Calculated properties

tantalum digermanide [P6222] (external pressure of 5 GPa) was studied in r²SCAN+SOC, where its density of states within about 0.2 eV of the Fermi energy equals 0.341 states/eV per atom.